{"formula": "low-density amorphous structure of InGaZnO4 at 5.53 grams per cubic centimetre", "case": "In atom (neighbours O at 2.03, 2.14, 2.14 and 2.27 Å; H at 1.87 Å; nearest metal Zn at 3.19 Å; 1.87 Å from the defect) at an O vacancy holding one H (charge 0; as H on metal; the missing O was bonded to 2 In and 1 Zn; nearest metals Zn at 1.9 Å, In at 2.2 Å, In at 2.2 Å, In at 3.2 Å and Zn at 3.2 Å)", "xc": "LAK on r2SCAN geometries", "remark": "not checked against measurements; a learned potential made the glass; it may ionize in a larger cell; the isotropic part lacks core polarization; this form is never the stable one in HSE06", "isotropic ¹¹⁵In hyperfine coupling [MHz]": 152, "principal ¹¹⁵In hyperfine value (smallest in size) [MHz]": 141, "principal ¹¹⁵In hyperfine value (middle in size) [MHz]": 142, "principal ¹¹⁵In hyperfine value (largest in size) [MHz]": 173}